DFT results

## Mn2FeF6 [P42/mnm]
r²SCAN+U results
total magnetic moment per atom: 0.00 Bohr magnetons per atom

## C10H14B2Cl4MnN2O4 [P-1]
r²SCAN+rVV10 results
total magnetic moment per atom: 0.00 Bohr magnetons per atom

## TiCr2Mn3 [No. 123]
DFT (r2SCAN) results
total magnetic moment per atom: 0.42 Bohr magnetons per atom

## LiBaNiF6 [Cc]
r²SCAN+U results
total magnetic moment per atom: 0.11 Bohr magnetons per atom